First-principles data

Crystal	Functional	Remark	Adsorption energy at the base of the step, with respect to an isolated atom (negative means binding) [eV]
single In adatom at a densely packed step edge of Ta(110)	r2SCAN+rVV10	this method missed its lab check on metal adatoms; the slab's magnetism may be an artefact	-3.942